DFT (PBEsol) predicts that Al5P3As2 in R3m has a C13 of 43.07 GPa, a C33 of 156.0 GPa and a C44 of 37.82 GPa.
DFT (PBE) predicts that tetragonal ordered Sn₀.₅Si₀.₅C in I4̄2d has a C13 of 110.2 GPa, a C33 of 272.6 GPa, a C44 of 166.8 GPa, a Poisson's ratio from the Hill-averaged bulk and shear moduli of 0.195, an empirically estimated Vickers hardness of 19.10 GPa and an isotropic aggregate VP of 7.853 km s⁻¹.